First-principles data

Compound, Space group, Case, Functional, Result
tetragonal Rb₃Mn₄CuP₄, I4/mmm, transition: Néel, "r2SCAN fit to orders, mean field", mean-field Néel temperature by the fit to orders 1366 K
orthorhombic AgFe₂OF₅, Imm2, transition: Néel, r2SCAN+U fit to orders, mean-field Néel temperature by the fit to orders 822 K; Curie-Weiss temperature by the fit to orders -869 K; magnon bandwidth by the fit to orders 80 meV; magnon speed by the fit to orders 28.2 km/s
rhombohedral Rb₃Fe₄Cl₁₂, R3̄, -, "r2SCAN+U+rVV10 fit to orders, mean field", mean-field Néel temperature by the fit to orders 402 K
rhombohedral CrMnAs, R3̄m, transition: Néel, r2SCAN fit to orders, mean-field Néel temperature by the fit to orders 1514 K; Curie-Weiss temperature by the fit to orders -1841 K; magnon bandwidth by the fit to orders 199 meV; magnon speed by the fit to orders 53.8 km/s